1. TiC in Fm-3m, Cd migration by the interstitial mechanism: RPBE on r2SCAN geometries (remark: not checked against measurements) migration barrier (in all three dimensions) 4.37 eV, solution energy at the highest saddle (against bulk Cd) 12.48 eV, energy of the true interstitial above the lowest form, where it takes a host atom's site 3.59 eV, migration barrier as a true interstitial, never resting on a host atom's site 0.98 eV